{"compound": "the gas-phase reaction [Mo(OMe)5]2 → 2 Mo(OMe)5", "method": "ωB97M(2)//PBE0-D3(BJ)", "remark": "not checked against measurements; a ground state's spin is unsure", "dissociation enthalpy at 298 K [kJ/mol]": 143.7}
{"compound": "C2 adsorbed on Si-terminated NbSi2(10-12)", "method": "RPBE//rev-vdW-DF2", "remark": "the same calculation in rev-vdW-DF2 missed its lab check", "formation energy (against CH4(g) and H2(g)) [eV]": 3.87}
{"compound": "Si2H6 adsorbed on Si-terminated NiSi2(111)", "method": "rev-vdW-DF2", "remark": "this method missed its lab check on binding energies", "harmonic free energy of adsorption at 10 Pa (200 °C) [eV]": 0.73, "harmonic free energy of adsorption at 10 Pa (300 °C) [eV]": 0.95, "harmonic free energy of adsorption at 10 Pa (400 °C) [eV]": 1.16}
{"compound": "amorphous phase of In-Ga-Zn-O with 4:1:1 cation stoichiometry", "system": "O atom (bonded to 3 In and 1 Ga at 1.92 to 2.35 Å), defect-free, melt-quenched sample 3", "method": "r2SCAN with semicore states", "remark": "such values missed their lab check; a learned potential made the glass", "quadrupole coupling C_Q of ¹⁷O [MHz]": -2.74}
{"compound": "gas-phase reaction GaBr3 + H2O → GaBr2(OH) + HBr", "method": "PBE0-D3(BJ)//ωB97M-V", "remark": "not checked against measurements; the saddle lies below the separated products; the barrier from the reactants' complex may be much higher", "activation enthalpy at 298 K (one step, from separated reactants) [kJ/mol]": 37.4}
{"compound": "indium nitride", "space_group": "P6_3mc", "system": "glide on (0001) with slip vector 1/3[1-100], glide set, free-hole concentration of 2×10²⁰ cm⁻³", "method": "LDA on r2SCAN geometries", "remark": "not checked against measurements", "unstable stacking fault energy (relaxed only along the normal) [mJ/m²]": 1465, "fault energy after the whole slip (relaxed only along the normal) [mJ/m²]": 68.1}
{"compound": "SiH3(ads) on Si-precovered Ir(111) with an Si areal density of 7.8 × 10^14 cm⁻²", "system": "supercell area of 1.03 nm²", "method": "rev-vdW-DF2", "net Bader charge on the adsorbate [e]": 0.26, "work function change on adsorption [eV]": -0.28, "highest harmonic wavenumber of the adsorbate [cm-1]": 2175}
{"compound": "ZB Al0.75Sc0.25N:Zn (Zn on 6.25% of cation sites, compensating V_N on 2.08% of N sites)", "system": "zero stress, one Al33Sc12Zn3N47 special quasirandom structure (SQS)", "method": "r2SCAN+rVV10", "volume per cation site [Å³]": 22.76}